First-principles data

According to r2SCAN+rVV10, the band of the N-H stretch of NH bonded to N and two Ru (one mode per cell) at the reacting site after the step N2H4 → NHNH2* + H* (N2H4 dissociates at a bond to H) on clean Ru(0001) surface (lateral cell size 1.0 nm²) (remark: not checked against measurements; the product may have lower forms) has an IR intensity per cell from the dynamic dipole normal to the surface of 4.1 km/mol.

According to rev-vdW-DF2, the band of the torsion of OH bonded to Hf (mixed with the motion of the slab's own bonds; one mode per cell) at the reacting site before the step O-H* + WF6 → O-WF5* + HF on hydroxylated m-HfO2(-111) with 2.3 terminal and 2.3 bridging OH groups per nm² (lateral cell size 1.3 nm²) (remark: not checked against measurements; less sure, as it couples to atoms that were held) has an IR intensity per cell from the dynamic dipole normal to the surface of 17 km/mol.

According to r2SCAN+rVV10, the band of the bend of OH bonded to Si (mixed with the Si-O stretch of OH bonded to Si; the lower in wavenumber of 2 such; 3 modes per cell) at the reacting site before the step O-H* + Si(nPr)Cl3 → O-SiCl3* + C3H8 on (101)-oriented alpha-cristobalite SiO2 with 4.9 Q3 Si-OH surface sites per nm² (lateral cell size 1.6 nm²) (remark: not checked against measurements) has an IR intensity per cell from the dynamic dipole normal to the surface of 230 km/mol.

At the rev-vdW-DF2 level, the band of the antisymmetric deformation of SiH3 bonded to Si (mixed with the antisymmetric deformation of SiH3 bonded to Ge; 2 modes per cell) at the reacting site after the step Si2H6(g) → SiH3* + SiH3* (at neighbouring atoms of two dimers in one row (bare Si and bare Ge)) on otherwise H-covered Si(001)-2×1 (2.4 nm² cell) (remark: not checked against measurements; the product may have lower forms) shows an IR intensity per cell from the dynamic dipole normal to the surface of 3.8 km/mol.

According to DFT-PBEsol, the band of the N-H stretch of hydrogen-bonded NH bonded to two Si (the higher in wavenumber of 2 such; one mode per cell) at the reacting site after the step N-H* + Si(nPr)Cl3 → N-Si(nPr)Cl2* + HCl on β-Si3N4(0001) with NH2 and NH coverages of 6.0 and 6.0 nm⁻² (lateral cell size 1.5 nm²) (remark: not checked against measurements; the product may have lower forms; rough, from few k-points) has an IR intensity per cell summed over both in-plane directions of 450 km/mol.

At the rev-vdW-DF2 level, the band of the O-H stretch of hydrogen-bonded OH2 bonded to Al (the 6th highest in wavenumber of 6 such; one mode per cell) on AlN(0001) with Al on-top site coverages θ(OH) = 0.75 and θ(H2O) = 0.25 (lateral cell size 1.0 nm²) (remark: not checked against measurements; the slab has an unscreened polarization field) shows an IR intensity per cell from the dynamic dipole normal to the surface of 2.1 km/mol.

At the r2SCAN+rVV10 level, the band of the bend of SiH bonded to two Ge (mixed with the bend of H bonded to two Si; the lower in wavenumber of 2 such; one mode per cell) at the reacting site after the step H* + H* → H2(g) (with both atoms from the first of two neighbouring top atoms that aren't dimerised (SiH-H and SiH-H); each site atom also has an outer H) on H-covered Ge(001)-2×1, with its top layer of Si (lateral cell size 2.6 nm²) (remark: not checked against measurements; this method's intensities are noisy on Si and Ge, and weak ones by twofold or more; the product may have lower forms) shows an IR intensity per cell from the dynamic dipole normal to the surface of 0.6 km/mol.

According to DFT-PBEsol, the band of the Zr-O stretch of OH bonded to Zr (3 modes per cell) on hydroxylated m-ZrO2(-111) (per nm²: 2.3 terminal OH, 2.3 μ-OH, 2.3 H2O) (lateral cell size 1.3 nm²) (remark: not checked against measurements; less sure, as it couples to atoms that were held; rough, from few k-points) has an IR intensity per cell summed over both in-plane directions of 36 km/mol.

According to HSE06-D3(BJ), the band of the umbrella of CH3 bonded to Si (3 modes per cell) at the reacting site after the step O-H* + SiMe3Cl → O-SiMe3* + HCl on hydroxylated alpha-Al2O3 (0001) carrying 15.3 × 10¹⁴ bridging OH/cm² (lateral cell size 1.4 nm²) (remark: not checked against measurements; the product may have lower forms) has an IR intensity per cell from the dynamic dipole normal to the surface of 33 km/mol.

At the r2SCAN+rVV10 level, the band of the O-H stretch of weakly hydrogen-bonded OH bonded to Ga (5 modes per cell) on GaN(0001), with OH on three in four of the top Ga atoms and H2O on the rest (1.0 nm² cell) (remark: not checked against measurements; the slab has an unscreened polarization field) shows an IR intensity per cell from the dynamic dipole normal to the surface of 31 km/mol.

According to DFT-PBEsol, the band of the rock of SiH3 bonded to C (mixed with the motion of the slab's own bonds; the higher in wavenumber of 2 such; one mode per cell) at the reacting site after the step SiH4(g) → SiH3* + H* (at two bonded surface atoms (bare Si and bare C)) on 4H-SiC(11-20) slab with H atoms on the remaining surface sites (lateral cell size 1.1 nm²) (remark: not checked against measurements; the product may have lower forms) has an IR intensity per cell from the dynamic dipole normal to the surface of 0.0 km/mol.